First-principles data

- Zn$_2$SiGeN$_4$ (P2$_1$): HSE06@PBE calculated VBM–CBM gap 3.6 eV